We ran PET-OMAD-S (machine-learned potential) on Ag1 Te1 Tl1 (Pnma) ((001) biaxial strain, ε = -0.8%) and found that its strain energy per atom is 0.290 meV/atom and its mean in-plane stress (negative in compression) is -0.218 GPa.
When MnCr2S4 (C2/m) (+2.4% uniaxial strain along [010]) is calculated with CHGNet 0.3.0 (machine-learned potential), the strain energy per atom is 1.979 meV/atom and the applied uniaxial stress (σ > 0 for tension) is 1.666 GPa.
We ran optB88-vdW on Mo1 Se2 Te2 W1 (P6̄m2) ((0001) biaxial strain, ε = -0.75%) and found that its strain energy per atom is 1.517 meV/atom and its mean in-plane stress (negative in compression) is -1.331 GPa.
When Al1 Ga2 In1 O6 (Cm) ((001) biaxial strain, ε = +1.5%) is calculated with DFT-PBE, the strain energy per atom is 4.452 meV/atom and the mean in-plane stress (negative in compression) is 4.329 GPa.
When S3 Te1 W2 (Pmc2₁) ([100] axis strained uniaxially by -1.2%) is calculated with PET-OMat-S+D3(BJ) (machine-learned potential), the strain energy per atom is 1.714 meV/atom and the applied uniaxial stress (σ > 0 for tension) is -2.343 GPa.
We ran PET-OMat-S (machine-learned potential) on Co1 Mn1 S2 Te2 (Pm) ((001) biaxial strain, ε = +3.6%) and found that its strain energy per atom is 27.34 meV/atom and its mean in-plane stress (negative in compression) is 5.523 GPa.
When Ge1 N4 Si2 (P2₁/m) ((100) biaxial strain, ε = +1%) is calculated with DFT-PBE, the strain energy per atom is 2.856 meV/atom and the mean in-plane stress (negative in compression) is 4.160 GPa.
We ran DFT-PBEsol on Nb1 O5 Ta1 (Pm) ((001) biaxial strain, ε = +0.75%) and found that its strain energy per atom is 2.025 meV/atom and its mean in-plane stress (negative in compression) is 3.477 GPa.
We ran PET-MAD-S 1.6 (machine-learned potential) on In4NPAs2 (Cm) (-1% biaxial strain in the (001) plane) and found that its strain energy per atom is 1.541 meV/atom and its mean in-plane stress (negative in compression) is -1.052 GPa.
We ran rigid-ion Morse (force field) on Ba2 O6 Sn1 Ti1 (P4/mmm) (under uniaxial strain of +2% in the [001] direction, other dimensions fixed) and found that its strain energy per atom is 3.821 meV/atom and its applied uniaxial stress (σ > 0 for tension) is 4.425 GPa.
When Co9 Nb1 Ta2 (P3̄m1) (+2% (101̄0) biaxial strain, out-of-plane dimension fixed) is calculated with PET-MAD-S 1.6 (machine-learned potential), the strain energy per atom is 15.75 meV/atom and the mean in-plane stress (negative in compression) is 10.41 GPa.
When HgTe (mercury telluride) (F4̄3m) ([110] axis strained uniaxially by -1.6%) is calculated with MACE-MPA-0 (machine-learned potential), the strain energy per atom is 1.208 meV/atom and the applied uniaxial stress (σ > 0 for tension) is -0.650 GPa.
We ran DFT-PBEsol on Ge3 Si1 (C2/m) (-3% (001) biaxial strain, out-of-plane dimension fixed) and found that its strain energy per atom is 24.63 meV/atom and its mean in-plane stress (negative in compression) is -6.343 GPa.
We ran DFT-r2SCAN on tetragonal tungsten monoboride ([110] axis strained uniaxially by -3%) and found that its strain energy per atom is 18.65 meV/atom and its applied uniaxial stress (σ > 0 for tension) is -19.23 GPa.
When As4 Ga5 Sb1 (R3m) ((101̄0) biaxial strain, ε = -3%) is calculated with DFT-PBE, the strain energy per atom is 18.18 meV/atom and the mean in-plane stress (negative in compression) is -3.955 GPa.
When HfTi5C3N3 (Pm) (+3% shear strain between [001] and [010]) is calculated with GFN1-xTB (tight binding), the strain energy per atom is 3.209 meV/atom and the shear stress component is 3.479 GPa.
When Bi1 In5 Sb4 (Imm2) ((001) biaxial strain, ε = +1.5%) is calculated with PET-OMat-S (machine-learned potential), the strain energy per atom is 1.904 meV/atom and the mean in-plane stress (negative in compression) is 0.579 GPa.
We ran rev-vdW-DF2 on a two-dimensional crystal of Ge1 Sb2 Se4 (-0.75% in-plane biaxial strain) and found that its strain energy per atom is 0.912 meV/atom and its average in-plane stress (tensile positive) is -0.960 N/m.
We ran EAM (force field) on bcc vanadium (+1.5% (110) biaxial strain, out-of-plane dimension fixed) and found that its strain energy per atom is 6.595 meV/atom and its mean in-plane stress (negative in compression) is 4.909 GPa.
When Co3 Rh1 Si4 (R3) ((0001) biaxial strain, ε = +0.8%) is calculated with GFN1-xTB (tight binding), the strain energy per atom is 1.112 meV/atom and the mean in-plane stress (negative in compression) is 1.819 GPa.
When Ta₂O₅ (tantalum pentoxide) (Cmmm) ((100) biaxial strain, ε = +0.5%) is calculated with PET-MAD-S 1.6+D3(BJ) (machine-learned potential), the strain energy per atom is 1.057 meV/atom and the mean in-plane stress (negative in compression) is 2.413 GPa.
We ran GFN1-xTB (tight binding) on Al1 Ga3 O6 (Cm) ([010] axis strained uniaxially by +1%) and found that its strain energy per atom is 0.584 meV/atom and its applied uniaxial stress (σ > 0 for tension) is 1.695 GPa.
We ran PET-OMAD-S (machine-learned potential) on Sr10Ge3Si3 (F222) (+3% biaxial strain in the (100) plane, other dimensions held) and found that its strain energy per atom is 13.51 meV/atom and its mean in-plane stress (negative in compression) is 2.145 GPa.
When C11b Cr₂Al ([110] axis strained uniaxially by +2%) is calculated with CHGNet 0.3.0 (machine-learned potential), the strain energy per atom is 1.979 meV/atom and the applied uniaxial stress (σ > 0 for tension) is 2.587 GPa.